Calculated properties

rutile TiO2 [P42/mnm], interstitial Na / r2SCAN with HSE06 band edges (remark: further charges may be stable) / (+/0) level relative to the valence band maximum 3.23 eV / (+/0) level's depth below the conduction band minimum 0.15 eV